Calculated properties

the layered Ruddlesden-Popper perovskite Ba$_{2}$HfO$_{4}$ ((001) film at -2% biaxial strain, space group I4/mmm, the ideal Ruddlesden-Popper cell's axes a ≤ b, single domain at 0 K and fixed strain) was studied in r2SCAN+rVV10 with PBEsol's Born charges and ε∞ (remark: not checked against measurements), where its ΔD/(ε$_{0}$ ΔE) normal to the film between E = ±1 MV/cm equals 20.3, its out-of-plane polarization change ΔP$_{⊥}$ under an applied field of 1 MV/cm equals 1.71 μC cm⁻² and its volumetric energy storage density (ESD) at 1 MV/cm applied across the film thickness equals 0.85 J/cm³. a (111) SrTiO$_{3}$/SrZrO$_{3}$ perovskite SL (3 and 1 cation planes in turn, stress-free, space group P-1, pseudocubic axes a ≤ b ≤ c, single domain at 0 K and fixed strain) was studied in DFT (LDA) (remark: the same calculation in r2SCAN+rVV10 missed its lab check; omits the quantum motion that keeps real SrTiO3 non-polar), where its out-of-plane ε$_{r}$ between E = ±1 MV/cm equals 106, its polarization change ΔP$_{⊥}$ under 1 MV/cm applied normal to the layers equals 9.33 μC cm⁻² and its energy-storage density W at E = 1 MV/cm (E ⊥ layers) equals 4.59 J/cm³. Within DFT (PBEsol), rock-salt MgO with 4 Ba for Mg in 16 formula units (one quasi-random cell, stress-free, space group P1, pseudocubic axes a ≤ b ≤ c, single domain at 0 K and fixed strain) (remark: not checked against measurements; the rock-salt cell is probably only metastable; the rock-salt cell is partly reconstructed; r2SCAN+rVV10 misses the rise in permittivity seen in real (Be,Mg)O films) is found to have a large-signal permittivity along a over ±1 MV/cm of 17.1, an a-axis polarisation induced by a field of 1 MV/cm in the less polarisable sense of 1.40 μC cm⁻², an energy-storage density W at E = 1 MV/cm (E ∥ a, stiffer sense) of 0.70 J/cm³, a dielectric polarisation induced along a by a 1 MV cm⁻¹ field in the higher-permittivity sense of 1.44 μC cm⁻² and a volumetric energy density on charging to 1 MV cm⁻¹ in the dielectrically softer sense along a of 0.72 J/cm³. Within r2SCAN+rVV10 with PBEsol's Born charges and ε∞, TiO$_{2}$ (anatase, 12 f.u.) with 2 of the Ti sites occupied by Al and 1 of the O sites vacant (lowest arrangement found, stress-free, space group C2/m, the ideal anatase cell's axes a ≤ b, single domain at 0 K and fixed strain) (remark: this method missed its lab check) is found to have a differential permittivity along b averaged over fields from −1 to +1 MV/cm of 38.2, a field-induced polarization along b at 1 MV/cm of 3.30 μC cm⁻² and a charged energy density for a b-axis field of 1 MV/cm of 1.64 J/cm³. the perovskite modification of BaZrO$_{3}$ ((110) film at +2% biaxial strain, space group Ibam, pseudocubic axes a ≤ b, single domain at 0 K and fixed strain) was studied in DFT (LDA) (remark: not checked against measurements), where its ΔD/(ε$_{0}$ ΔE) normal to the film between E = ±1 MV/cm equals 45.8, its out-of-plane polarization change ΔP$_{⊥}$ under an applied field of 1 MV/cm equals 3.97 μC cm⁻² and its volumetric energy storage density (ESD) at 1 MV/cm applied across the film thickness equals 1.99 J/cm³. a rutile cell of 16 TiO$_{2}$ formula units with 2 Ti replaced with Al and 1 O atom removed (lowest arrangement found, (110) film strained 50% of the way to the lattice of SnO2, space group Cm, the ideal rutile cell's axes a ≤ b, single domain at 0 K and fixed strain) was studied in DFT (PBEsol) (remark: the same calculation in r2SCAN+rVV10 missed its lab check; the rutile cell can't hold a distortion that may lower it; for one orientation of the dopants; the cell is polar, so this may be a frozen ferroelectric's response; undoped rutile TiO2 comes out much too soft), where its ΔD/(ε$_{0}$ ΔE) normal to the film between E = ±1 MV/cm equals 42.3, its induced OOP polarization at 1 MV/cm (dielectrically stiffer sense) equals 3.64 μC cm⁻² and its energy stored per unit volume at a through-thickness field of 1 MV/cm of the stiffer polarity equals 1.81 J/cm³. perovskite CaTiO3 with 1 Mg for Ti and 2 La for Ca in 8 formula units (lowest arrangement found, stress-free, space group P1, pseudocubic axes a ≤ b ≤ c, single domain at 0 K and fixed strain) was studied in DFT (LDA) (remark: the same calculation in r2SCAN+rVV10 missed its lab check; the perovskite cell's tilts and polarity may come from its cation order; functionals disagree on how polar it is; the cell is polar, so this may be a frozen ferroelectric's response; r2SCAN+rVV10 overestimates undoped CaTiO3's permittivity), where its large-signal permittivity along a over ±1 MV/cm equals 103, its a-axis polarisation induced by a field of 1 MV/cm in the less polarisable sense equals 8.98 μC cm⁻², its energy-storage density W at E = 1 MV/cm (E ∥ a, stiffer sense) equals 4.16 J/cm³, its dielectric polarisation induced along a by a 1 MV cm⁻¹ field in the higher-permittivity sense equals 9.10 μC cm⁻² and its volumetric energy density on charging to 1 MV cm⁻¹ in the dielectrically softer sense along a equals 4.17 J/cm³. rutile-structured TiO$_{2}$ with La-for-Ti and F-for-O substitutions (2 and 2, respectively, per 8-f.u. supercell) (lowest arrangement found, stress-free, space group P1, the ideal rutile cell's axes a ≤ b, single domain at 0 K and fixed strain) was studied in DFT (LDA) (remark: the same calculation in r2SCAN+rVV10 missed its lab check; the rutile cell is partly reconstructed; undoped rutile TiO2 comes out much too soft), where its dielectric constant along c between fields of ±1 MV/cm equals 39.4, its induced polarization P$_{ind}$ at E = 1 MV/cm (along c, stiffer polarity) equals 3.37 μC cm⁻², its energy storage density at 1 MV/cm in the stiffer direction along the c axis equals 1.67 J/cm³, its electric polarisation induced by a 1 MV/cm field in the more polarisable sense of the c axis equals 3.43 μC cm⁻² and its energy storage density at 1 MV/cm in the softer direction along the c axis equals 1.71 J/cm³. the perovskite modification of SrTiO$_{3}$ ((001) film at 0% biaxial strain, space group P1, pseudocubic axes a ≤ b, single domain at 0 K and fixed strain) was studied in DFT (LDA) (remark: the same calculation in r2SCAN+rVV10 missed its lab check; functionals disagree on how polar it is; the cell is polar, so this may be a frozen ferroelectric's response; its symmetry isn't settled; omits the quantum motion that keeps real SrTiO3 non-polar), where its ΔD/(ε$_{0}$ ΔE) normal to the film between E = ±1 MV/cm equals 247, its induced OOP polarization at 1 MV/cm (dielectrically stiffer sense) equals 20.95 μC cm⁻² and its energy stored per unit volume at a through-thickness field of 1 MV/cm of the stiffer polarity equals 8.01 J/cm³. rutile-type TiO$_{2}$ with 1 Mg and 2 Ta substituted on the Ti sublattice per 8-formula-unit cell (lowest arrangement found, stress-free, space group Imm2, the ideal rutile cell's axes a ≤ b, single domain at 0 K and fixed strain) was studied in r2SCAN+rVV10 with PBEsol's Born charges and ε∞ (remark: this method missed its lab check; functionals disagree on how polar it is; the cell is polar, so this may be a frozen ferroelectric's response; undoped rutile TiO2 comes out much too soft), where its dielectric constant along c between fields of ±1 MV/cm equals 136, its P$_{ind}$ along c (E = 1 MV/cm) equals 11.92 μC cm⁻² and its ESD at 1 MV/cm along c equals 5.67 J/cm³. Within DFT (LDA), rutile-type TiO$_{2}$ with 1 Zn and 2 Ta substituted on the Ti sublattice per 8-formula-unit cell (lowest arrangement found, stress-free, space group Immm, the ideal rutile cell's axes a ≤ b, single domain at 0 K and fixed strain) (remark: the same calculation in r2SCAN+rVV10 missed its lab check; functionals disagree on whether it's polar; undoped rutile TiO2 comes out much too soft) is found to have a dielectric constant along c between fields of ±1 MV/cm of 114, a P$_{ind}$ along c (E = 1 MV/cm) of 10.05 μC cm⁻² and an ESD at 1 MV/cm along c of 4.84 J/cm³. Within DFT (PBEsol), TiO$_{2}$ (rutile) ((100) film strained 25% of the way to the lattice of IrO2, space group P42nm, the ideal rutile cell's axes, single domain at 0 K and fixed strain) (remark: the same calculation in r2SCAN+rVV10 missed its lab check; functionals disagree on whether it's polar; the cell is polar, so this may be a frozen ferroelectric's response; undoped rutile TiO2 comes out much too soft) is found to have a ΔD/(ε$_{0}$ ΔE) normal to the film between E = ±1 MV/cm of 336, an out-of-plane polarization change ΔP$_{⊥}$ under an applied field of 1 MV/cm of 29.68 μC cm⁻² and a volumetric energy storage density (ESD) at 1 MV/cm applied across the film thickness of 14.90 J/cm³. the layered Ruddlesden-Popper perovskite Ba$_{2}$ZrO$_{4}$ ((001) film at +2% biaxial strain, space group P42/ncm, the ideal Ruddlesden-Popper cell's axes a ≤ b, single domain at 0 K and fixed strain) was studied in DFT (PBEsol) (remark: not checked against measurements), where its ΔD/(ε$_{0}$ ΔE) normal to the film between E = ±1 MV/cm equals 18.8, its out-of-plane polarization change ΔP$_{⊥}$ under an applied field of 1 MV/cm equals 1.58 μC cm⁻² and its volumetric energy storage density (ESD) at 1 MV/cm applied across the film thickness equals 0.79 J/cm³. Within r2SCAN+rVV10 with PBEsol's Born charges and ε∞, the perovskite modification of KTaO$_{3}$ ((001) film at +3% biaxial strain, space group Amm2, pseudocubic axes a ≤ b, single domain at 0 K and fixed strain) (remark: this method missed its lab check; the soft mode is very sensitive to the pseudopotentials) is found to have a ΔD/(ε$_{0}$ ΔE) normal to the film between E = ±1 MV/cm of 35.4, an out-of-plane polarization change ΔP$_{⊥}$ under an applied field of 1 MV/cm of 3.04 μC cm⁻² and a volumetric energy storage density (ESD) at 1 MV/cm applied across the film thickness of 1.53 J/cm³. perovskite SrTiO$_{3}$:Ca (4 Ca_Sr per 8 f.u.) (one quasi-random cell, (001) film clamped to the lattice of SrMoO3, space group Pm, pseudocubic axes a ≤ b, single domain at 0 K and fixed strain) was studied in DFT (LDA) (remark: the same calculation in r2SCAN+rVV10 missed its lab check; the perovskite cell's tilts and polarity may come from its cation order; for one orientation of the dopants; the cell is polar, so this may be a frozen ferroelectric's response; omits the quantum motion that keeps real SrTiO3 non-polar), where its ΔD/(ε$_{0}$ ΔE) normal to the film between E = ±1 MV/cm equals 52.2, its out-of-plane polarization change ΔP$_{⊥}$ under an applied field of 1 MV/cm equals 4.54 μC cm⁻² and its volumetric energy storage density (ESD) at 1 MV/cm applied across the film thickness equals 2.27 J/cm³. perovskite SrTiO3 ((001) film clamped to the lattice of SrVO3, space group I4cm, pseudocubic axes a ≤ b, single domain at 0 K and fixed strain) was studied in DFT (PBEsol) (remark: the same calculation in r2SCAN+rVV10 missed its lab check; the cell is polar, so this may be a frozen ferroelectric's response; omits the quantum motion that keeps real SrTiO3 non-polar), where its ΔD/(ε$_{0}$ ΔE) normal to the film between E = ±1 MV/cm equals 54.8, its induced OOP polarization at 1 MV/cm (dielectrically stiffer sense) equals 4.02 μC cm⁻² and its energy stored per unit volume at a through-thickness field of 1 MV/cm of the stiffer polarity equals 1.94 J/cm³. Within r2SCAN+rVV10 with PBEsol's Born charges and ε∞, Al/Nb-substituted SrTiO$_{3}$ in the perovskite structure (1 Ti-site Al and 1 Ti-site Nb per 4 f.u.) (lowest arrangement found, stress-free, space group P4/m, pseudocubic axes a ≤ b ≤ c, single domain at 0 K and fixed strain) (remark: this method missed its lab check; omits the quantum motion that keeps real SrTiO3 non-polar) is found to have a dielectric constant along c between fields of ±1 MV/cm of 99.5, a P$_{ind}$ along c (E = 1 MV/cm) of 8.72 μC cm⁻² and an ESD at 1 MV/cm along c of 3.51 J/cm³. rutile-structured TiO$_{2}$ with 1 aluminum substituted for titanium and 1 interstitially incorporated hydrogen per 8 formula units (lowest arrangement found, (001) film at +2% biaxial strain, space group P1, the ideal rutile cell's axes a ≤ b, single domain at 0 K and fixed strain) was studied in r2SCAN+rVV10 with PBEsol's Born charges and ε∞ (remark: this method missed its lab check; undoped rutile TiO2 comes out much too soft), where its ΔD/(ε$_{0}$ ΔE) normal to the film between E = ±1 MV/cm equals 134, its induced OOP polarization at 1 MV/cm (dielectrically stiffer sense) equals 11.12 μC cm⁻² and its energy stored per unit volume at a through-thickness field of 1 MV/cm of the stiffer polarity equals 5.22 J/cm³. the perovskite modification of GdScO$_{3}$ ((001) film at -1% biaxial strain, space group P21/m, pseudocubic axes a ≤ b, single domain at 0 K and fixed strain) was studied in DFT (LDA) (remark: not checked against measurements), where its ΔD/(ε$_{0}$ ΔE) normal to the film between E = ±1 MV/cm equals 24.5, its out-of-plane polarization change ΔP$_{⊥}$ under an applied field of 1 MV/cm equals 2.08 μC cm⁻² and its volumetric energy storage density (ESD) at 1 MV/cm applied across the film thickness equals 1.04 J/cm³. Within r2SCAN+rVV10 with PBEsol's Born charges and ε∞, a rutile cell of 8 TiO$_{2}$ formula units with 2 Ti replaced with Al and 1 O atom removed (lowest arrangement found, (110) film at 0% biaxial strain, space group Cm, the ideal rutile cell's axes a ≤ b, single domain at 0 K and fixed strain) (remark: this method missed its lab check; undoped rutile TiO2 comes out much too soft) is found to have a ΔD/(ε$_{0}$ ΔE) normal to the film between E = ±1 MV/cm of 31.2, an induced OOP polarization at 1 MV/cm (dielectrically stiffer sense) of 2.50 μC cm⁻² and an energy stored per unit volume at a through-thickness field of 1 MV/cm of the stiffer polarity of 1.22 J/cm³. Within r2SCAN+rVV10 with PBEsol's Born charges and ε∞, a rutile cell of 8 TiO$_{2}$ formula units with 2 Ti replaced with Er and 1 O atom removed (lowest arrangement found, stress-free, space group Imm2, the ideal rutile cell's axes a ≤ b, single domain at 0 K and fixed strain) (remark: this method missed its lab check; undoped rutile TiO2 comes out much too soft) is found to have a dielectric constant along c between fields of ±1 MV/cm of 41.3, a P$_{ind}$ along c (E = 1 MV/cm) of 3.57 μC cm⁻² and an ESD at 1 MV/cm along c of 1.77 J/cm³. rutile-structured TiO$_{2}$ with 1 lead substituted for titanium and 2 interstitially incorporated hydrogen per 8 formula units (lowest arrangement found, stress-free, space group Cm, the ideal rutile cell's axes a ≤ b, single domain at 0 K and fixed strain) was studied in DFT (LDA) (remark: the same calculation in r2SCAN+rVV10 missed its lab check; undoped rutile TiO2 comes out much too soft), where its differential permittivity along b averaged over fields from −1 to +1 MV/cm equals 51.5, its b-axis induced polarization at E = 1 MV/cm (stiffer bias polarity) equals 4.40 μC cm⁻², its ESD at 1 MV/cm along b (stiffer bias polarity) equals 2.18 J/cm³, its induced polarization ΔP at E = 1 MV/cm in the more polarizable sense of b equals 4.54 μC cm⁻² and its b-axis energy storage density (ESD) at 1 MV/cm in the softer sense equals 2.27 J/cm³. (In, W) co-doped anatase TiO$_{2}$ (2 In_Ti + 1 W_Ti in 8 f.u.) (lowest arrangement found, stress-free, space group P1, the ideal anatase cell's axes a ≤ b, single domain at 0 K and fixed strain) was studied in r2SCAN+rVV10 with PBEsol's Born charges and ε∞ (remark: this method missed its lab check; the cell is polar, so this may be a frozen ferroelectric's response), where its differential permittivity along b averaged over fields from −1 to +1 MV/cm equals 64.3, its b-axis induced polarization at E = 1 MV/cm (stiffer bias polarity) equals 4.73 μC cm⁻², its ESD at 1 MV/cm along b (stiffer bias polarity) equals 2.03 J/cm³, its induced polarization ΔP at E = 1 MV/cm in the more polarizable sense of b equals 6.48 μC cm⁻² and its b-axis energy storage density (ESD) at 1 MV/cm in the softer sense equals 2.67 J/cm³. Within DFT (LDA), a rutile-based superlattice of TiO$_{2}$ and SiO$_{2}$ layered parallel to the (001) plane (2 and 2 cation planes in turn, stress-free, space group P-421m, the ideal rutile cell's axes a ≤ b, single domain at 0 K and fixed strain) (remark: the same calculation in r2SCAN+rVV10 missed its lab check; functionals disagree on whether it's polar; undoped rutile TiO2 comes out much too soft) is found to have an out-of-plane ε$_{r}$ between E = ±1 MV/cm of 26.2, a polarization change ΔP$_{⊥}$ under 1 MV/cm applied normal to the layers of 2.23 μC cm⁻² and an energy-storage density W at E = 1 MV/cm (E ⊥ layers) of 1.11 J/cm³. Within r2SCAN+rVV10 with PBEsol's Born charges and ε∞, defective anatase TiO$_{2}$ (8 f.u. cell, 2 O → N, 1 O vacancy) (lowest arrangement found, stress-free, space group C2/m, the ideal anatase cell's axes a ≤ b, single domain at 0 K and fixed strain) (remark: this method missed its lab check) is found to have a differential permittivity along b averaged over fields from −1 to +1 MV/cm of 59.5, a field-induced polarization along b at 1 MV/cm of 5.18 μC cm⁻² and a charged energy density for a b-axis field of 1 MV/cm of 2.55 J/cm³. (N, H) co-doped anatase TiO$_{2}$ (1 N_O + 1 H_i in 8 f.u.) (lowest arrangement found, stress-free, space group Cm, the ideal anatase cell's axes a ≤ b, single domain at 0 K and fixed strain) was studied in DFT (PBEsol) (remark: the same calculation in r2SCAN+rVV10 missed its lab check), where its differential permittivity along b averaged over fields from −1 to +1 MV/cm equals 65.1, its field-induced polarization along b at 1 MV/cm equals 5.67 μC cm⁻² and its charged energy density for a b-axis field of 1 MV/cm equals 2.80 J/cm³. Within DFT (LDA), Ruddlesden-Popper Ca2TiO4 ((001) film at 0% biaxial strain, space group Pbca, the ideal Ruddlesden-Popper cell's axes a ≤ b, single domain at 0 K and fixed strain) (remark: the same calculation in r2SCAN+rVV10 missed its lab check) is found to have a ΔD/(ε$_{0}$ ΔE) normal to the film between E = ±1 MV/cm of 17.5, an out-of-plane polarization change ΔP$_{⊥}$ under an applied field of 1 MV/cm of 1.46 μC cm⁻² and a volumetric energy storage density (ESD) at 1 MV/cm applied across the film thickness of 0.73 J/cm³. Within r2SCAN+rVV10 with PBEsol's Born charges and ε∞, rutile GeO2 (stress-free, space group P42/mnm, the ideal rutile cell's axes a ≤ b, single domain at 0 K and fixed strain) (remark: this method missed its lab check) is found to have a differential permittivity along b averaged over fields from −1 to +1 MV/cm of 13.9, a field-induced polarization along b at 1 MV/cm of 1.14 μC cm⁻² and a charged energy density for a b-axis field of 1 MV/cm of 0.57 J/cm³. Within r2SCAN+rVV10 with PBEsol's Born charges and ε∞, a rutile cell of 16 TiO$_{2}$ formula units with 2 Ti replaced with Al and 1 O atom removed (lowest arrangement found, (110) film strained 50% of the way to the lattice of IrO2, space group Cm, the ideal rutile cell's axes a ≤ b, single domain at 0 K and fixed strain) (remark: this method missed its lab check; the rutile cell can't hold a distortion that may lower it; for one orientation of the dopants; the cell is polar, so this may be a frozen ferroelectric's response; undoped rutile TiO2 comes out much too soft) is found to have a ΔD/(ε$_{0}$ ΔE) normal to the film between E = ±1 MV/cm of 71.4, an induced OOP polarization at 1 MV/cm (dielectrically stiffer sense) of 6.09 μC cm⁻² and an energy stored per unit volume at a through-thickness field of 1 MV/cm of the stiffer polarity of 3.01 J/cm³. Within DFT (PBEsol), rutile TiO2 with 1 Si for Ti in 8 formula units ((110) film at 0% biaxial strain, space group C2/m, the ideal rutile cell's axes a ≤ b, single domain at 0 K and fixed strain) (remark: the same calculation in r2SCAN+rVV10 missed its lab check; for one orientation of the dopants; undoped rutile TiO2 comes out much too soft) is found to have a ΔD/(ε$_{0}$ ΔE) normal to the film between E = ±1 MV/cm of 76.7, an out-of-plane polarization change ΔP$_{⊥}$ under an applied field of 1 MV/cm of 6.70 μC cm⁻² and a volumetric energy storage density (ESD) at 1 MV/cm applied across the film thickness of 3.32 J/cm³. perovskite SrTiO$_{3}$:Si (1 Si_Ti per 4 f.u.) (stress-free, space group P4/m, pseudocubic axes a ≤ b ≤ c, single domain at 0 K and fixed strain) was studied in DFT (PBEsol) (remark: the same calculation in r2SCAN+rVV10 missed its lab check; omits the quantum motion that keeps real SrTiO3 non-polar), where its differential permittivity along b averaged over fields from −1 to +1 MV/cm equals 112, its field-induced polarization along b at 1 MV/cm equals 9.82 μC cm⁻² and its charged energy density for a b-axis field of 1 MV/cm equals 4.42 J/cm³. a (001) superlattice of rutile TiO2 and HfO2 (1 and 1 cation planes in turn, stress-free, space group Cmm2, the ideal rutile cell's axes a ≤ b, single domain at 0 K and fixed strain) was studied in DFT (PBEsol) (remark: the same calculation in r2SCAN+rVV10 missed its lab check; the cell is polar, so this may be a frozen ferroelectric's response; its symmetry isn't settled; undoped rutile TiO2 comes out much too soft), where its out-of-plane ε$_{r}$ between E = ±1 MV/cm equals 28.7, its polarization induced by 1 MV/cm (normal to the layers, in the stiffer sense) equals 2.42 μC/cm², its energy density stored at 1 MV/cm (normal to the layers, in the stiffer sense) equals 1.21 J/cm³, its polarization induced by 1 MV/cm (normal to the layers, in the softer sense) equals 2.49 μC/cm² and its energy density stored at 1 MV/cm (normal to the layers, in the softer sense) equals 1.24 J/cm³.